V7S8 (P3121): calculated and measured properties

Density: calculated: DFT-r2SCAN 4.19 g/cm³ | lab: 4.545 g/cm³ (eliopoulosite, single crystal, natural, about 6% Ni, Fe, Co, Mo for V, X-ray density)